At the DFT (PBE) level, a (110)-oriented surface of Fe2PdPt (Pmmm) (8.7 Å film) (remark: doubtful) shows a spin polarisation in the vicinity of the Fermi level of -56.37 %.

According to DFT (PBE), CoCu (P6_3/mmc) has a calculated energy gap of 0.00 eV.

According to MACE-MPA-0+D3(BJ) (machine-learned potential), the neutral nitrogen vacancy (3-fold site) in CN4Si2 (Aea2) (28-atom cell, from the pure elements) has an E_f of 4.70 eV.

At the rev-vdW-DF2 level, a neutral Se-on-Ge antisite in a sheet of GeSb2Se4 (28-atom cell) (remark: doubtful) shows a conduction band minimum below the vacuum level of 4.81 eV.

According to DFT-LDA, Zn substituting for Li in ilmenite-type LiAsO3 (R-3) (12.5% Zn) has a calculated max. energy gap near EF of 3.268 eV and a calculated electronic gap between occupied and empty levels of 0.000 eV.

At the HSE06+D3(BJ) level, a (100)-oriented surface of θ-Al2O3 (5.8 Å film) shows a calculated direct band gap of 5.896 eV. As measured, bulk Al2O3 (α, R-3c) has a band gap of 8.7 eV (single crystal).

At the DFT (PBEsol) level, Hf substituting for Y in YCuZnP2 (P3m1) (1 in 6) shows an a-axis length of 3.905 angstrom, a c-axis lattice parameter of 6.402 angstrom, an average distance from the dopant site to its 12 nearest neighbors of 2.978 angstrom and a per-atom volume change ΔV/V0 of -1.585 %.

According to DFT (PBEsol), the neutral iridium vacancy in CuIr (R-3m) (32-atom cell, Cu-rich) has an E_f of 1.99 eV.